First-principles data

CH2CH(CH)O* + O* → CHCH(CH)O* + OH* on Ir(211) | harmonic transition-state theory on r2SCAN+rVV10//rev-vdW-DF2 (remark: the same calculation in rev-vdW-DF2 missed its lab check on barriers) | log10 of the forward rate constant in s⁻¹ (200 °C, per site at unit coverages) -3.5 | log10 of the forward rate constant in s⁻¹ (300 °C, per site at unit coverages) -0.6 | log10 of the forward rate constant in s⁻¹ (400 °C, per site at unit coverages) 1.5 | log10 of the backward rate constant in s⁻¹ (300 °C, per site at unit coverages) -2.3
CH2 adsorbed on Mo(110) precovered with 5.3 CH3 per nm², 1.12 nm² cell | rev-vdW-DF2 (remark: this method missed its lab check on clean surfaces; the layer rearranges into a higher form than its reference, and a lower one may exist) | formation energy (against CH4(g) and H2(g)) 0.63 eV | change in adsorption energy from the clean surface (positive if weaker) 0.39 eV
anatase titanium dioxide (space group I4_1/amd), Cu on the Ti site, charge +1, spin 2, about Cs symmetry, nucleus: O with 1 Cu at 2.04 Å and 2 Ti at 2.08 to 2.15 Å, 2.04 Å from the atom with the most spin | DD-PBE0 on HSE06 geometries (remark: a lower, rearranged state exists) | isotropic ¹⁷O hyperfine coupling a -18.6 MHz | axial ¹⁷O hyperfine coupling b (A∥ = a + 2b) -28.6 MHz | quadrupole coupling eQVzz/h of ¹⁷O -12.2 MHz | net spin on the atom (in its Voronoi cell) 0.965 electrons
RuO4 adsorbed on Ru(0001)-(2×2)-O with 0.25 ML O in hcp hollows, molecularly adsorbed at 0.99 per nm² | vdW-DF2 (remark: partly dissociated, with a bond stretched by over 18%; at best metastable, as a reacted form is lower in r2SCAN+rVV10) | shortest bond from adsorbate O to surface Ru 2.15 Å
argutite (germanium dioxide), C on the O site, direction-averaged value for charge-neutral defects | PBEsol (partly with r2SCAN force constants) + T-matrix and Boltzmann transport (remark: the same calculation in r2SCAN missed its lab check; the change in the bonds probably reaches beyond the atoms calculated) | lattice thermal conductivity at 300 K (1e17 defects/cm³) 44.9 W/(m K) | lattice thermal conductivity at 300 K (1e18 defects/cm³) 44.8 W/(m K) | lattice thermal conductivity at 300 K (1e19 defects/cm³) 44.0 W/(m K) | lattice thermal conductivity at 300 K (1e20 defects/cm³) 38.3 W/(m K) | lattice thermal conductivity at 300 K (1e21 defects/cm³) 21.9 W/(m K)
ionizing collision of an electron with a free GeF2Cl molecule producing GeF2 + Cl⁺ + 2e | B2GP-PLYP-D3(BJ)//ωB97X-D3(BJ) (remark: not checked against measurements) | thermochemical threshold energy at 0 K 14.48 eV
amorphous InGaZnO4 generated with a cooling rate of 3 K/ps, random atom, defects: none | LAK ΔSCF on r2SCAN geometries (remark: not checked against measurements; a learned potential made the glass) | core-level O 1s binding-energy shift (relative to its element's mean in the defect-free film, mean over the 3 sites where it's bonded to 1 Ga and 3 Zn) 0.12 eV | core-level O 1s binding-energy shift (relative to its element's mean in the defect-free film, mean over the 5 sites where it's bonded to 2 In and 1 Ga) -0.29 eV | core-level O 1s binding-energy shift (relative to its element's mean in the defect-free film, mean over the 4 sites where it's bonded to 2 In, 1 Ga and 1 Zn) -0.14 eV | core-level O 1s binding-energy shift (relative to its element's mean in the defect-free film, mean over the 3 sites where it's bonded to 3 In and 1 Ga) 0.12 eV | core-level O 1s binding-energy shift (relative to its element's mean in the defect-free film, mean over the 6 sites where it's bonded to 1 In and 2 Ga) 0.21 eV | core-level O 1s binding-energy shift (relative to its element's mean in the defect-free film, mean over the 6 sites where it's bonded to 1 In, 1 Ga and 1 Zn) -0.14 eV
the gas-phase dissociative ionization e⁻ + VH → V⁺ + H + 2 e⁻ | ωB97M-V//ωB97X-D3(BJ) (remark: not checked against measurements) | thermochemical threshold energy at 0 K 9.11 eV
bare W(110) surface, tetrakis(dimethylamido)hafnium adsorbed on a full inhibitor layer of 1,3-dimethylimidazol-2-ylidene (bound by IMe → C5H7N2* + ½ H2; 3.4 per nm²), less one molecule per cell,, lateral cell area: 1.48 nm² | r2SCAN+rVV10 (remark: not checked against measurements) | molecular adsorption energy (negative if bound) -1.03 eV
RhF6* + Al* → RhF5* + AlF* on Rh(111) | RPBE//rev-vdW-DF2 (remark: the barrier may be too low, as DFT didn't follow the whole path; a lower minimum lies just before the saddle) | activation barrier from the separately adsorbed reactants 0.41 eV
4L MoSe2 (AbA/BcB/CbC/BcB), stacking written from the bottom layer up, anion sites capitalized | DFT (LDA) (remark: not checked against measurements) | valence band maximum relative to the vacuum above -5.208 eV | conduction band minimum relative to the vacuum above -4.365 eV
β-phase Si3N4 (0001) facet with areal densities [Si-H] = 6.0 nm⁻² and [NH] = 6.0 nm⁻², reaction Si-H* + SiMe3(NMe2) → Si-NMe2* + SiHMe3 (SiMe3(NMe2) = (dimethylamino)trimethylsilane), lateral cell area: 1.50 nm² | HSE06-D3(BJ)//r2SCAN+rVV10 (remark: r2SCAN+rVV10 missed its lab check on barriers) | activation barrier (from the adsorbed state) 2.14 eV | transition-state energy (relative to the separated reactants) 1.45 eV